rev-vdW-DF2//r2SCAN+rVV10 run on SiH4 adsorption on the bare alpha-quartz SiO2(0001) slab capped by siloxane bridges, coverage 0.70 × 10¹⁴ cm⁻², molecular state (remark: not checked against measurements) finished: E_ads (negative for stable adsorption) = -0.17 eV
RPBE-D3//r2SCAN+rVV10 run on MeOH adsorbed on bare monoclinic HfO2(-111), coverage 0.76 × 10¹⁴ cm⁻², molecular state finished: E_ads (negative for stable adsorption) = -1.17 eV
r2SCAN+rVV10 run on AsH3 on NH2/H-terminated Si(100)-(2×1), one of each per dimer, with the NH2 groups all on one side of the dimer row, coverage 0.85 × 10¹⁴ cm⁻², molecular state (remark: not checked against measurements) finished: E_ads (negative for stable adsorption) = -0.20 eV
r2SCAN+rVV10 run on ClF3* on β-Ga2O3(010) fluorinated with 2.9 on-top and 8.7 bridging F per nm², coverage 0.73 × 10¹⁴ cm⁻², molecular state (remark: not checked against measurements; the surface is metastable, as it has a lower form) finished: E_ads (negative for stable adsorption) = -1.45 eV
rev-vdW-DF2 run on bromine adatom on iodine-precovered molybdenum (110) (5.3 × 10¹⁴ I atoms/cm²), slab area 1.12 × 10⁻¹⁴ cm² per cell (remark: this method missed its lab check on clean surfaces; the layer rearranges into a higher form than its reference, and a lower one may exist) finished: adsorption energy (negative values indicate binding) = -3.34 eV, adsorption energy penalty vs. the clean surface (positive = weaker binding) = 0.71 eV
r2SCAN+rVV10 run on 1,3-dimethylimidazol-2-ylidene adsorbed on β-Si3N4(0001) with 6.0 F and 6.0 NH per nm², coverage 0.67 per nm², intact (remark: not checked against measurements) finished: E_ads (negative for stable adsorption) = -0.62 eV
r2SCAN+rVV10//rev-vdW-DF2 run on O2 adsorbed on the Ru(0001) surface with 1.9 preadsorbed Cp ligands per nm², slab area 1.59 × 10⁻¹⁴ cm² per cell (remark: the same calculation in rev-vdW-DF2 missed its lab check on clean surfaces; an adsorbed state may be short-lived) finished: adsorption energy (negative values indicate binding) = -2.36 eV
HSE06-D3//r2SCAN+rVV10 run on bis(N,N'-diisopropylacetamidinato)nickel adsorbed on hydroxylated α-Al2O3(0001), with 15.3 bridging OH per nm², coverage 0.73 per nm², intact (remark: not checked against measurements) finished: E_ads (negative for stable adsorption) = -1.42 eV